Simulation summary

[r2SCAN] amorphous mixed oxide of indium, gallium and zinc in the atomic proportions 3:2:1, Zn atom (bonded to 4 O; to 5 O without the defect; 3.47 Å from the defect) at an O vacancy holding one H (charge -1; as H on metal; the missing O was bonded to 1 In and 2 Ga; nearest metals Ga at 1.8 Å, In at 2.4 Å, Ga at 2.8 Å, In at 3.4 Å and Ga at 3.5 Å) (remark: such values missed their lab check; a learned potential made the glass; it may ionize in a larger cell; metals trap two of the electrons, and in HSE06 such forms are almost never as stable as charge +1): zinc-67 quadrupolar coupling C_Q = -26.5 MHz, EFG asymmetry parameter η = 0.77
[r²SCAN on r²SCAN+rVV10 geometries] a free-standing (101) film of 8 cation layers cut from polar orthorhombic (Pca21) HfO2, polar axis c, with 1 × (O replaced by NH) on each face per 36 Å² cell (remark: not checked against measurements; includes the effect of the field from its faces' net charge; the bare film is only metastable; it may have no barrier to the lower form; only metastable): E(products) − E(reactants) per O replaced by NH when the bare slab reacts with NH3 and liberates H2O = 0.988 eV